Simulation summary

1. zircon-type ZrSiO₄, La_Zr, charge +1, spin 1, about C1 symmetry, nucleus: O with 1 Si at 1.68 Å, 1 Zr at 2.23 Å and 1 La at 2.60 Å, 5.15 Å from the atom with the most spin: DD-PBE0 on HSE06 geometries (remark: the defect's images may have set the spin's place) isotropic ¹⁷O HFCC -29.5 MHz, A_dip(¹⁷O) (A∥ = A_iso + 2A_dip) -42.6 MHz, ¹⁷O quadrupole coupling constant -8.96 MHz, local spin population from Voronoi analysis 0.536 electrons